First-principles data

4H-SiC (P63mc), S on C's site next to vanadium (V, which isn't a vacancy) on Si's site, 4H polytype, charge +2, spin 1/2, on the quasi-cubic site of C and the quasi-cubic site of Si, about Cs symmetry, nucleus: V with 4 C at 1.88 to 2.33 Å, 1 S at 2.38 Å and 1 Si at 2.61 Å, part of the defect and with the most spin; r2SCAN on HSE06 geometries (remark: not checked against measurements); ⁵¹V quadrupolar coupling constant: 6.38 MHz
sinoite (disilicon dinitride oxide), vanadium incorporated on the silicon sublattice, charge -1, spin 1, about C1 symmetry, nucleus: V with 1 O at 1.81 Å and 3 N at 1.92 to 1.95 Å, part of the defect and with the most spin; HSE06 (remark: not checked against measurements); ⁵¹V quadrupolar coupling constant: 1.24 MHz; quadrupole asymmetry parameter: 0.82